First-principles data

| Crystal | Symmetry | Theory | Speed of sound (shear waves, polycrystal) [km s⁻¹] | Debye temperature derived from elastic moduli [K] |
|---|---|---|---|---|
| Sn₃Si₂ | Imma | r2SCAN meta-GGA | 2.711 | 293.0 |
| Ag₃PdZn₂Si₄ | C2 | DFT (PBEsol) | 2.156 | 281.4 |
| Ru4SiGe | Pmn21 | PET-OMat-S (machine-learned potential) | 3.092 | 431.6 |
| NiRhCo8Pt | Cm | MACE-MPA-0 (machine-learned potential) | 3.226 | 469.6 |